Relaxed structures from a DFT study of Be on Al's site at the Sb core of the 30° Shockley partial in AlSb (F-43m)

They can include metastable forms and reference structures, such as a clean host or a free molecule. Learned potentials proposed many of the starting structures, and made any amorphous part.

The defect in the dipole's cell (Al287BeSb288), relaxed in r2SCAN:
576
Lattice="23.3494 -21.4254 1.0394 22.1577 21.4254 -0.9375 0 0 17.4789" pbc="T T T"
Sb 13.611 10.248 -0.4
Al 16.153 11.129 -0.263
Al 31.296 11.155 -0.33
Sb 18.726 6.682 -0.212
Sb 26.309 6.672 -0.179
Al 21.256 7.563 -0.177
Al 28.825 7.561 -0.237
Sb 21.23 10.239 -0.193
Sb 28.793 10.232 -0.243
Al 23.756 11.126 -0.187
Sb 16.184 13.813 -0.235
Al 18.723 14.698 -0.16
Al 26.281 14.694 -0.18
Sb 23.869 3.107 -0.09
Al 18.791 4.008 -0.137
Al 26.383 3.999 -0.117
Sb 23.76 13.802 -0.15
Sb 18.796 17.376 -0.066
Sb 26.327 17.367 -0.093
Al 23.997 0.434 0.041
Al 21.337 18.282 -0.042
Al 16.555 0.446 0.055
Sb 14.107 -0.504 0.153
Al 14.066 -3.194 0.316
Al 29.269 -3.117 0.255
Sb 31.911 -7.56 0.422
Sb 34.464 -3.909 0.417
Al 11.681 -6.802 0.508
Al 34.444 -6.614 0.524
Sb 9.142 -7.622 0.648
Sb 11.625 -4.186 0.656
Al 6.689 -3.167 0.808
Al 37.025 -3.067 0.909
Sb 6.711 -0.466 0.944
Al 4.268 0.481 1.048
Sb 44.904 -0.461 1.165
Al 42.404 0.448 1.235
Sb 4.614 3.141 1.319
Sb 37.196 -0.407 1.374
Al 7.187 4.003 1.398
Sb 7.241 6.686 1.497
Al 37.578 4.083 1.617
Sb 37.62 6.744 1.659
Al 9.791 7.546 1.702
Sb 12.424 3.046 1.826
Sb 35.073 3.256 1.812
Al 32.586 7.626 1.806
Sb 32.567 10.283 1.83
Al 12.343 11.171 1.761
Sb 14.904 6.671 1.868
Sb 30.094 6.681 1.939
Sb 17.427 10.243 1.934
Al 27.539 11.133 1.949
Al 14.949 3.988 1.952
Al 30.159 4.006 2.006
Sb 22.526 6.675 2.016
Al 17.44 7.563 1.959
Al 25.048 7.564 2.006
Sb 25.02 10.238 1.993
Al 19.961 11.128 1.989
Sb 19.979 13.807 2.028
Sb 27.543 13.804 1.982
Al 22.509 14.698 2.044
Sb 10.439 -0.849 2.06
Sb 32.742 -0.453 2.12
Sb 20.073 3.115 2.069
Sb 27.652 3.108 2.072
Al 22.595 4.001 2.082
Sb 22.569 17.376 2.138
Al 25.098 18.277 2.111
Sb 25.3 -0.458 2.221
Al 20.231 0.445 2.246
Al 27.812 0.436 2.183
Sb 17.727 -0.451 2.296
Al 12.755 0.403 2.257
Sb 20.403 -18.296 2.395
Al 22.924 -17.39 2.356
Sb 22.994 -14.714 2.442
Al 22.988 -6.687 2.45
Sb 22.925 -4.013 2.376
Al 17.86 -3.126 2.405
Al 25.447 -3.129 2.382
Al 17.972 -13.801 2.507
Al 25.523 -13.824 2.452
Sb 17.976 -11.132 2.534
Sb 25.547 -11.145 2.483
Al 28.081 -10.261 2.531
Al 20.492 -10.246 2.485
Sb 20.468 -7.573 2.467
Sb 28.072 -7.582 2.501
Sb 15.362 -4.025 2.5
Sb 30.564 -4.011 2.482
Al 33.091 -3.077 2.533
Al 15.407 -6.697 2.551
Al 30.605 -6.689 2.583
Be 10.398 -3.279 2.609
Al 35.055 0.718 2.625
Sb 33.166 -11.18 2.69
Al 12.933 -10.273 2.676
Sb 12.91 -7.616 2.709
Sb 35.716 -7.555 2.741
Al 7.89 -6.688 2.835
Sb 8.06 -4.039 2.882
Al 38.265 -6.702 2.978
Al 8.224 0.417 2.999
Sb 38.327 -4.021 3.071
Al 40.89 -3.144 3.165
Sb 3.085 -0.463 3.236
Al 0.595 0.457 3.301
Sb 41.153 -0.473 3.4
Al 38.655 0.401 3.511
Sb 8.509 3.062 3.56
Sb 38.803 3.103 3.753
Al 11.075 3.907 3.94
Sb 11.075 6.613 3.916
Al 36.366 7.617 3.864
Al 33.869 4.181 4.007
Sb 33.829 6.819 3.997
Al 13.607 7.551 4.028
Sb 13.611 10.248 3.971
Al 31.311 11.156 4.033
Al 28.833 7.574 4.127
Sb 28.8 10.245 4.123
Al 16.15 11.136 4.107
Sb 16.174 13.821 4.139
Sb 16.25 3.11 4.177
Sb 31.426 3.107 4.179
Al 18.784 3.999 4.235
Al 26.385 4.001 4.25
Sb 18.721 6.676 4.159
Sb 26.319 6.675 4.188
Al 21.252 7.562 4.193
Sb 21.231 10.239 4.175
Al 23.758 11.129 4.18
Sb 23.773 13.807 4.216
Al 18.714 14.699 4.215
Al 26.297 14.704 4.178
Al 31.521 0.411 4.33
Sb 23.873 3.11 4.276
Sb 18.776 17.378 4.317
Sb 26.377 17.381 4.255
Al 21.315 18.28 4.333
Sb 21.533 -0.453 4.419
Sb 29.019 -0.46 4.413
Al 16.394 0.444 4.447
Al 24.037 0.438 4.398
Sb 24.169 -18.289 4.536
Al 26.708 -17.387 4.55
Al 19.146 -17.397 4.595
Sb 26.783 -14.71 4.641
Al 21.733 -13.821 4.635
Sb 24.257 -7.578 4.644
Sb 19.143 -4.017 4.585
Sb 26.728 -4.022 4.59
Al 21.653 -3.125 4.553
Al 29.255 -3.123 4.632
Sb 13.875 -0.477 4.557
Sb 19.215 -14.718 4.676
Al 29.325 -13.826 4.71
Sb 21.75 -11.143 4.667
Sb 29.36 -11.142 4.73
Al 24.275 -10.255 4.664
Al 16.717 -10.249 4.731
Sb 16.692 -7.581 4.718
Al 19.202 -6.69 4.653
Al 26.787 -6.697 4.672
Sb 11.504 -3.937 4.735
Al 14.037 -3.156 4.664
Sb 14.212 -11.155 4.827
Al 31.901 -10.253 4.85
Sb 31.917 -7.557 4.791
Sb 34.484 -3.907 4.782
Al 11.616 -6.622 4.858
Al 34.451 -6.613 4.891
Sb 9.135 -7.606 4.997
Al 6.767 -3.179 5.07
Sb 6.983 -0.484 5.23
Al 35.114 0.717 5.239
Al 37.067 -3.1 5.259
Al 4.463 0.448 5.37
Sb 44.823 -0.461 5.561
Al 42.325 0.451 5.642
Sb 37.431 -0.474 5.722
Sb 4.646 3.123 5.676
Al 7.206 3.993 5.736
Sb 7.251 6.679 5.851
Al 37.605 4.085 5.955
Sb 37.629 6.745 6.028
Sb 35.116 3.234 6.137
Al 9.797 7.546 6.064
Al 12.343 11.173 6.13
Sb 12.397 3.044 6.217
Sb 14.897 6.663 6.242
Al 32.58 7.636 6.208
Sb 32.565 10.292 6.21
Al 14.94 3.977 6.33
Al 30.148 4.012 6.344
Sb 30.088 6.687 6.307
Al 17.435 7.557 6.329
Sb 17.426 10.239 6.3
Al 27.533 11.117 6.318
Sb 20.078 3.115 6.435
Sb 27.644 3.109 6.441
Sb 22.527 6.673 6.383
Al 25.048 7.558 6.372
Sb 25.013 10.231 6.361
Al 19.961 11.125 6.357
Sb 19.984 13.804 6.392
Sb 27.522 13.786 6.355
Al 22.514 14.698 6.407
Sb 32.959 -0.393 6.475
Al 22.599 3.999 6.45
Sb 22.584 17.376 6.492
Al 25.115 18.283 6.452
Sb 17.755 -0.456 6.594
Sb 25.269 -0.461 6.613
Al 20.253 0.444 6.578
Al 27.769 0.436 6.584
Al 22.911 -17.388 6.729
Sb 20.386 -18.295 6.77
Sb 22.988 -14.712 6.814
Al 25.517 -13.815 6.824
Sb 20.466 -7.572 6.843
Al 22.986 -6.689 6.824
Sb 15.356 -4.036 6.825
Sb 22.921 -4.015 6.753
Sb 30.589 -3.989 6.846
Al 17.858 -3.13 6.753
Al 25.442 -3.131 6.756
Al 12.664 0.42 6.797
Al 17.979 -13.799 6.874
Sb 17.977 -11.13 6.909
Sb 25.548 -11.137 6.853
Al 28.083 -10.252 6.903
Al 20.494 -10.245 6.858
Sb 28.082 -7.571 6.871
Al 15.415 -6.706 6.903
Al 33.122 -3.043 6.891
Al 12.93 -10.27 7.004
Sb 12.909 -7.609 6.982
Al 30.618 -6.672 6.95
Sb 33.168 -11.181 7.058
Sb 35.711 -7.554 7.114
Al 10.404 -3.298 7.116
Al 7.878 -6.756 7.205
Sb 7.878 -4.098 7.29
Al 38.258 -6.698 7.36
Sb 38.308 -4.015 7.469
Al 40.868 -3.134 7.549
Sb 3.132 -0.455 7.524
Al 8.01 0.473 7.543
Al 0.635 0.458 7.615
Sb 10.373 -0.683 7.796
Sb 41.058 -0.456 7.824
Al 38.551 0.475 7.971
Sb 8.466 3.105 7.951
Sb 38.785 3.15 8.139
Al 36.361 7.626 8.228
Al 11.056 3.921 8.324
Sb 11.065 6.623 8.289
Sb 13.611 10.25 8.339
Al 33.868 4.06 8.35
Sb 33.853 6.731 8.355
Al 13.603 7.554 8.399
Al 31.295 11.146 8.406
Sb 16.273 3.112 8.545
Sb 31.391 3.135 8.537
Sb 18.728 6.684 8.527
Al 28.825 7.558 8.501
Sb 21.23 10.24 8.546
Sb 28.791 10.23 8.495
Al 16.153 11.131 8.475
Sb 16.184 13.814 8.504
Al 31.606 0.472 8.618
Sb 23.868 3.106 8.649
Al 18.796 4.01 8.601
Al 26.383 3.998 8.623
Sb 26.309 6.671 8.56
Al 21.257 7.564 8.562
Al 23.755 11.125 8.55
Sb 23.759 13.801 8.588
Al 18.724 14.699 8.579
Al 26.28 14.69 8.551
Sb 26.309 17.366 8.635
Sb 29.097 -0.45 8.747
Sb 18.799 17.377 8.672
Al 21.34 18.282 8.694
Sb 21.485 -0.452 8.801
Al 23.996 0.434 8.781
Al 16.566 0.453 8.788
Sb 24.179 -18.29 8.895
Al 26.719 -17.39 8.902
Al 21.636 -3.124 8.923
Sb 14.113 -0.491 8.876
Al 19.145 -17.391 8.974
Sb 19.213 -14.713 9.049
Sb 26.788 -14.713 9
Al 21.733 -13.819 9.008
Sb 21.754 -11.142 9.038
Al 24.279 -10.252 9.036
Sb 24.264 -7.576 9.013
Al 19.189 -6.686 9.024
Al 26.793 -6.69 9.04
Sb 19.12 -4.012 8.954
Sb 26.739 -4.014 8.958
Al 14.135 -3.175 9.034
Al 29.269 -3.117 8.995
Al 29.331 -13.838 9.07
Sb 29.361 -11.151 9.096
Al 16.705 -10.25 9.101
Sb 16.675 -7.578 9.09
Sb 14.186 -11.129 9.192
Al 31.9 -10.257 9.218
Sb 31.912 -7.561 9.162
Al 11.688 -6.86 9.23
Sb 11.701 -4.232 9.221
Sb 34.465 -3.91 9.157
Al 34.444 -6.615 9.264
Sb 9.137 -7.626 9.373
Al 6.659 -3.155 9.491
Al 37.026 -3.067 9.649
Sb 6.705 -0.46 9.665
Al 4.258 0.482 9.78
Sb 44.904 -0.461 9.904
Al 42.405 0.448 9.974
Sb 37.196 -0.407 10.113
Sb 4.613 3.141 10.057
Al 7.184 4.007 10.13
Sb 7.24 6.689 10.234
Al 37.578 4.086 10.356
Sb 37.618 6.748 10.398
Al 9.791 7.546 10.442
Al 32.586 7.624 10.545
Al 12.344 11.171 10.501
Sb 12.438 3.069 10.567
Sb 35.072 3.257 10.552
Sb 14.909 6.681 10.607
Sb 32.567 10.283 10.569
Sb 10.437 -0.676 10.725
Al 14.964 4.002 10.693
Al 30.158 4.005 10.746
Sb 30.093 6.681 10.678
Al 17.445 7.568 10.699
Al 25.046 7.558 10.746
Sb 17.429 10.247 10.674
Sb 25.013 10.232 10.732
Al 19.963 11.13 10.729
Al 27.533 11.118 10.688
Sb 27.524 13.788 10.722
Sb 20.072 3.114 10.809
Sb 27.652 3.108 10.811
Al 22.594 3.999 10.822
Sb 22.524 6.673 10.756
Sb 19.98 13.809 10.767
Al 22.51 14.699 10.784
Al 25.094 18.281 10.849
Sb 32.742 -0.453 10.86
Al 27.811 0.435 10.922
Sb 22.567 17.376 10.877
Sb 17.724 -0.45 11.036
Sb 25.299 -0.458 10.961
Al 12.819 0.44 10.997
Al 20.23 0.445 10.986
Sb 20.403 -18.296 11.134
Al 22.924 -17.39 11.094
Sb 22.921 -4.013 11.116
Al 17.868 -3.124 11.145
Al 25.444 -3.129 11.122
Sb 22.994 -14.714 11.182
Al 17.972 -13.801 11.247
Al 25.523 -13.824 11.191
Sb 25.547 -11.145 11.223
Al 20.492 -10.245 11.224
Sb 20.467 -7.572 11.206
Sb 28.072 -7.582 11.241
Al 22.987 -6.687 11.189
Sb 15.368 -4.03 11.24
Sb 30.564 -4.011 11.221
Sb 17.975 -11.132 11.274
Al 28.081 -10.261 11.27
Al 15.417 -6.704 11.289
Al 30.605 -6.689 11.322
Al 33.091 -3.077 11.273
Sb 33.166 -11.181 11.43
Al 12.935 -10.281 11.414
Sb 12.917 -7.621 11.447
Al 10.407 -3.29 11.355
Al 35.055 0.719 11.364
Sb 35.716 -7.556 11.48
Al 7.88 -6.754 11.576
Sb 7.889 -4.091 11.635
Al 38.266 -6.702 11.718
Al 8.167 0.45 11.739
Sb 38.329 -4.021 11.81
Al 40.892 -3.144 11.905
Sb 3.088 -0.461 11.975
Al 0.596 0.457 12.04
Sb 41.154 -0.473 12.14
Al 38.655 0.402 12.251
Sb 8.503 3.079 12.3
Sb 38.803 3.104 12.492
Al 36.365 7.62 12.604
Al 11.08 3.905 12.688
Al 33.869 4.182 12.747
Sb 11.074 6.612 12.657
Sb 33.828 6.82 12.737
Sb 13.611 10.248 12.711
Al 13.608 7.551 12.77
Al 16.15 11.136 12.848
Al 31.31 11.146 12.775
Sb 16.25 3.11 12.92
Sb 31.426 3.107 12.918
Sb 18.721 6.675 12.899
Sb 26.318 6.673 12.928
Al 21.251 7.561 12.934
Al 28.832 7.571 12.868
Sb 21.23 10.238 12.916
Sb 28.798 10.242 12.864
Al 23.757 11.127 12.921
Sb 16.174 13.821 12.878
Al 26.295 14.698 12.926
Sb 23.872 3.109 13.016
Al 18.784 3.999 12.976
Al 26.384 3.999 12.99
Sb 23.77 13.805 12.957
Al 18.715 14.699 12.955
Sb 26.351 17.378 13.005
Al 24.035 0.438 13.138
Al 31.521 0.411 13.07
Sb 18.779 17.378 13.057
Al 21.318 18.28 13.076
Sb 21.531 -0.454 13.159
Sb 29.019 -0.46 13.152
Al 16.394 0.444 13.19
Sb 24.168 -18.289 13.275
Al 19.147 -17.397 13.334
Al 26.707 -17.387 13.289
Sb 19.138 -4.016 13.331
Sb 26.727 -4.022 13.329
Al 21.65 -3.126 13.294
Sb 13.866 -0.472 13.314
Sb 19.215 -14.718 13.415
Sb 26.783 -14.71 13.38
Al 21.733 -13.821 13.374
Al 29.324 -13.826 13.449
Sb 21.75 -11.143 13.407
Al 24.275 -10.255 13.404
Sb 24.257 -7.578 13.383
Al 19.203 -6.689 13.394
Al 26.787 -6.697 13.411
Al 14.089 -3.145 13.419
Al 29.254 -3.123 13.371
Sb 29.36 -11.142 13.469
Al 16.717 -10.25 13.471
Sb 16.693 -7.582 13.461
Sb 31.917 -7.557 13.531
Sb 34.484 -3.907 13.521
Sb 14.209 -11.15 13.572
Al 31.901 -10.253 13.589
Al 11.628 -6.687 13.618
Al 34.451 -6.613 13.63
Sb 11.581 -3.995 13.645
Sb 9.13 -7.614 13.75
Al 6.724 -3.159 13.875
Al 37.067 -3.1 13.998
Sb 6.987 -0.475 13.986
Al 35.114 0.718 13.979
Al 4.46 0.45 14.115
Sb 44.826 -0.461 14.301
Al 42.327 0.45 14.382
Sb 4.642 3.126 14.416
Sb 37.431 -0.474 14.461
Al 7.201 3.999 14.484
Sb 7.25 6.683 14.592
Al 37.605 4.085 14.695
Sb 37.628 6.746 14.768
Al 9.797 7.546 14.805
Sb 35.116 3.234 14.876
Al 32.58 7.636 14.949
Al 12.343 11.173 14.87
Sb 12.394 3.035 14.963
Sb 14.895 6.66 14.983
Sb 30.088 6.687 15.048
Sb 17.425 10.237 15.041
Sb 32.565 10.292 14.955
Al 14.936 3.972 15.073
Al 30.148 4.012 15.083
Sb 22.526 6.672 15.124
Al 17.434 7.556 15.069
Al 25.048 7.557 15.112
Sb 25.013 10.23 15.102
Al 19.961 11.124 15.098
Al 27.532 11.115 15.061
Sb 19.984 13.803 15.133
Sb 27.521 13.784 15.1
Al 22.514 14.698 15.15
Sb 32.959 -0.393 15.214
Sb 20.077 3.114 15.177
Sb 27.644 3.109 15.181
Al 22.598 3.999 15.191
Sb 22.582 17.376 15.238
Al 25.113 18.284 15.214
Sb 17.751 -0.457 15.339
Al 20.25 0.443 15.319
Al 27.769 0.436 15.323
Sb 25.268 -0.461 15.352
Sb 20.387 -18.295 15.509
Al 22.912 -17.388 15.469
Sb 22.92 -4.015 15.493
Al 17.856 -3.13 15.505
Al 25.442 -3.131 15.495
Sb 22.989 -14.712 15.553
Al 17.979 -13.799 15.614
Al 25.517 -13.815 15.563
Sb 17.977 -11.129 15.649
Sb 25.548 -11.138 15.592
Al 28.083 -10.253 15.643
Al 20.493 -10.245 15.597
Sb 20.466 -7.572 15.583
Sb 28.082 -7.571 15.61
Al 15.417 -6.704 15.645
Al 22.986 -6.689 15.563
Sb 15.353 -4.033 15.599
Sb 30.589 -3.988 15.585
Al 33.122 -3.043 15.63
Al 12.649 0.41 15.57
Al 30.618 -6.672 15.689
Sb 33.168 -11.181 15.797
Al 12.931 -10.271 15.756
Sb 12.914 -7.611 15.757
Sb 35.712 -7.554 15.853
Al 7.877 -6.758 15.965
Al 10.396 -3.296 15.987
Al 38.258 -6.698 16.1
Sb 7.872 -4.101 16.052
Sb 38.308 -4.015 16.208
Al 40.868 -3.134 16.289
Sb 3.136 -0.454 16.271
Al 8.018 0.47 16.311
Al 0.638 0.458 16.357
Sb 10.373 -0.681 16.602
Sb 41.059 -0.456 16.563
Al 38.552 0.475 16.71
Sb 8.462 3.107 16.692
Sb 38.785 3.15 16.877
Sb 11.064 6.621 17.029
Al 36.362 7.624 16.969
Al 11.053 3.919 17.07
Al 33.868 4.06 17.09
Sb 33.853 6.731 17.096
Al 13.601 7.552 17.14
Sb 16.269 3.107 17.286
Sb 31.391 3.135 17.276
Al 31.606 0.472 17.357
Sb 21.485 -0.452 17.54
Sb 29.097 -0.45 17.486
Sb 24.179 -18.29 17.636
Al 26.718 -17.39 17.646
Al 19.146 -17.391 17.713
Sb 26.788 -14.713 17.741
Al 21.733 -13.819 17.747
Sb 19.125 -4.012 17.699
Sb 26.74 -4.014 17.696
Al 21.638 -3.124 17.663
Sb 19.214 -14.713 17.788
Al 29.331 -13.838 17.813
Sb 29.361 -11.151 17.836
Sb 21.755 -11.142 17.777
Al 24.279 -10.252 17.775
Al 16.704 -10.248 17.841
Sb 16.674 -7.577 17.834
Sb 24.264 -7.576 17.753
Al 19.188 -6.687 17.765
Al 26.793 -6.69 17.78
Sb 14.188 -11.132 17.939
Al 31.9 -10.257 17.957
